the gas-phase dissociation MoF2(OH) → MoF2 + OH
functional: B2GP-PLYP-D3(BJ)//ωB97X-D3(BJ)
remark: not checked against measurements
bond cleavage energy at 0 K: 4.46 eV

gas-phase dissociation nPrNH2 → nPr + NH2, parent molecule: propylamine
functional: B2GP-PLYP-D3(BJ)//ωB97X-D3(BJ)
remark: not checked against measurements
bond cleavage energy at 0 K: 3.49 eV

cubic AlRu [Pm3̄m, No. 221], unsupported 1.05-nm-thick nanosheet with (110) faces, made, 5 ML, T = 300 K, I ∥ [001]
functional: r²SCAN
remark: not checked against measurements; magnetic here, unlike the bulk, perhaps spuriously; functionals differ widely on its moments
ballistic-limit G/W (chemical potential shift Δμ = -0.2 eV): 16.4 G₀/nm
ballistic-limit G/W (chemical potential shift Δμ = -0.1 eV): 15.6 G₀/nm
ballistic-limit G/W (chemical potential shift Δμ = +0.1 eV): 13.6 G₀/nm
ballistic-limit G/W (chemical potential shift Δμ = +0.2 eV): 12.4 G₀/nm

MoOBr on Mo(321)
functional: detailed balance with unit sticking on rev-vdW-DF2
remark: this method missed its lab check on binding energies; some starts fell apart, so it may be short-lived
log10 of the desorption rate constant in s⁻¹ at 200 °C: -56.0
log10 of the desorption rate constant in s⁻¹ at 300 °C: -43.0
log10 of the desorption rate constant in s⁻¹ at 400 °C: -33.9

HfO₂ in the polar orthorhombic Pca2_1 structure with Y replacing 6.25% and Ce replacing 3.12% of the cations, charge-balanced by vacancies on 1.56% of the O sites, fully relaxed Hf₂₉Y₂CeO₆₃ supercell, one special quasi-random structure
functional: r²SCAN
a: 5.267 Å
b-axis lattice constant: 5.059 Å
lattice constant c: 5.100 Å

AlN in the flat-layer P6_3/mmc-type hexagonal structure (planarity imposed), 8.33% of cation sites occupied by Ga, fully relaxed Al₄₄Ga₄N₄₈ supercell, one special quasi-random structure
functional: PBEsol
a: 3.302 Å
lattice constant c: 4.186 Å

low-density a-InGaZnO₄ model with ρ = 5.24 g·cm⁻³, Ga atom (bonded to 4 O; 2.89 Å from the defect) at an O vacancy holding one H (charge +1; as H on metal; the missing O was bonded to 1 In, 1 Ga and 1 Zn; nearest metals Zn at 1.9 Å, In at 2.2 Å, Zn at 2.7 Å, Ga at 2.9 Å and In at 3.2 Å)
functional: HSE06 on r2SCAN geometries
remark: such values missed their lab check; a learned potential made the glass
⁷¹Ga C_Q: 27.4 MHz

cubic Al₁₀V [Fd3̄m, No. 227]
functional: rev-vdW-DF2
cell volume per atom: 17 Å³/atom

hydrogen-assisted abstraction Rh(CH₂CHCH₂)₃* + H* → Rh(CH₂CHCH₂)₂* + CH₃CHCH₂* on Rh(111) precovered with 12.7 H per nm², slab cell with a surface area of 1.57 nm²
functional: RPBE//rev-vdW-DF2
remark: the path may rise further; only an estimate, as no saddle converged
activation energy Ea (reference: reactants adsorbed separately): 0.45 eV

gaseous CF3SO3H, name: trifluoromethanesulfonic acid
functional: binary-encounter-Bethe (BEB) theory on Hartree-Fock orbitals with an ωB97M-V threshold
remark: not checked against measurements
electron-impact ionization rate constant (Maxwellian EEDF, Te = 2 eV): 2.7e-17 m³/s
electron-impact ionization rate constant (Maxwellian EEDF, Te = 3 eV): 4e-16 m³/s
electron-impact ionization rate constant (Maxwellian EEDF, Te = 5 eV): 4.5e-15 m³/s
electron-impact ionization rate constant (Maxwellian EEDF, Te = 10 eV): 3.7e-14 m³/s

O⁺ elimination from PdOF⁺ in vacuum to yield PdF
functional: ωB97M-V//ωB97X-D3(BJ)
remark: not checked against measurements
D(0 K): 5.25 eV

all-amorphous HfO₂-on-InGaZnO₄ stack, O atom (bonded to 3 Hf at 2.10 to 2.14 Å; 5.7 Å into the amorphous HfO2 from the interface) in a stack
functional: HSE06 ΔSCF
remark: atoms' shifts narrowly missed their lab check; one small model of the interface; the band offset between the layers probably has the wrong sign
O 1s chemical shift from the average binding energy in the bulk-like region of the amorphous InGaZnO₄: -0.77 eV

HfO₂ in the polar orthorhombic Pca2_1 structure with La replacing 6.25% and Ce replacing 3.12% of the cations, charge-balanced by vacancies on 1.56% of the O sites, cell relaxed to zero stress, single Hf₂₉La₂CeO₆₃ SQS, all units switched together via the tetragonal structure
functional: HSE06 on r2SCAN+rVV10 geometries
remark: not checked against measurements; the tetragonal structure is distorted
polarization reversal barrier: 60.0 meV per formula unit

polar o-Hf₀.₅Zr₀.₅O₂ with 6.25% of the cations replaced by Ce, (001) film, +1% biaxial strain, Hf₁₅Zr₁₅Ce₂O₆₄ SQS cell, homogeneous polarization switching with polar and spacer layers interchanged
functional: LDA
remark: not checked against measurements
energy of the switched state relative to the initial state, with the dopant sites unchanged: -0.2 meV per formula unit
Ps = ΔP/2 along the c axis: 50.8 μC/cm2

AlH(CH₃)₂I adsorbate on Al₃Ti(110), Al-terminated
functional: rev-vdW-DF2
remark: this method missed its lab check; a bond is so stretched that an adsorbate may be little more than its pieces; some starts fell apart, so it may be short-lived
ΔE_form (ref. Al(s), CH₄(g), HI(g), H₂(g)): -1.30 eV

K atom dissolved interstitially in amorphous Y₂O₃, charge state +1, ground-state site in each structural model, averaged over models
functional: r²SCAN
remark: this method missed its lab check; a learned potential made the glass
separation of the potassium atom from its closest neighbor: 2.51 Å